{"formula": "GeSn8C", "sg": "No. 160", "case": "at 1 GPa", "xc": "r2SCAN", "theoretical band gap [eV]": 0.00}
{"formula": "HSF", "sg": "No. 19", "xc": "HSE06+D3", "theoretical band gap [eV]": 3.54}